* intermetallic Y2Mn5Co12 (11-20) in R-3m, rhombohedral, slab: large: RPBE adsorption energy of O by RPBE -1.714 eV
* MoTc2B (molybdenum technetium boride) in Cmcm, orthorhombic: r2SCAN meta-GGA energy of formation -0.32 eV per atom
* Mn3FeSi4 (manganese iron silicide) in R3, rhombohedral: r2SCAN meta-GGA bulk modulus 190 GPa
* intermetallic LaPt5 in P6/mmm, hexagonal: r2SCAN meta-GGA shear modulus 76 GPa, Young's modulus 203 GPa
* intermetallic SmMgIn (11-21) in P-62m, hexagonal: r2SCAN meta-GGA surface energy 1.06 J/m²
* Zn2TeSe in P-4m2, Na on Zn's site: the study of a defect (r2SCAN+rVV10, against HSE06's band edges) defect's formation energy in mid-gap, under the growth that favours it 0.55 eV
* Si28C3As in I-43m, cubic: B3LYP net moment 0.00 μB per atom
* Dy2MgSi2 in P4/mbm, (301) surface: r2SCAN meta-GGA work function 3.64 eV